DFT results

At the r2SCAN meta-GGA level, hexagonal WB₃ (P6̄m2) shows a magnetic moment of 0.0 μB per atom.
At the r2SCAN+rVV10 level, cubic Mg₆TiSe₈ (Fm3̄m) shows a magnetic moment of 0.0 μB per atom.
According to r2SCAN meta-GGA, orthorhombic Mo₃NiB₃ (Cmcm) has a magnetic moment of 0.0 μB per atom.
At the r2SCAN+rVV10 level, orthorhombic Sc₄Cr₅MoO₂₄ (Cmm2) shows a magnetic moment of 0.0 μB per atom.